With G₀W₀@r2SCAN, we obtain for ordered GaSe0.75S0.25 (space group P63mc) an electron mass by G0W0, in the lightest direction of 0.23 mₑ and an electron mass by G0W0, in the heaviest direction of 0.34 mₑ. With G₀W₀@r2SCAN, we obtain for BiSe2 (space group C2/m) (start: r²SCAN, carriers: electrons) an electron mass by G0W0, in the lightest direction of 0.11 mₑ, an electron mass by G0W0, in the heaviest direction of 0.65 mₑ, an assured density-of-states mass of the electrons by G0W0 of 0.25 mₑ, a complexity factor of the electrons by G0W0 of 1.2 and an assured complexity factor of the electrons by G0W0 of 1.2. Calculations on Bi2 O5 Ti1 (space group Cmc21) (start: r²SCAN, carriers: electrons) with G₀W₀@r2SCAN yield an electron mass by G0W0, in the lightest direction of 0.37 mₑ, an electron mass by G0W0, in the heaviest direction of 1.26 mₑ, an assured density-of-states mass of the electrons by G0W0 of 0.56 mₑ, a complexity factor of the electrons by G0W0 of 1 and an assured complexity factor of the electrons by G0W0 of 1.